[r2SCAN] TiSnO4 (space group No. 51), m/n superlattice, m = 2, n = 2: calculated density = 5.058 g cm⁻³, mean nearest-neighbor separation = 1.978 angstrom, unit-cell parameter a = 3.912 angstrom, unit cell dimension b = 3.849 angstrom, c-axis length = 10.05 angstrom, mean bond length at the Ti site for 6-fold coordination = 1.977 angstrom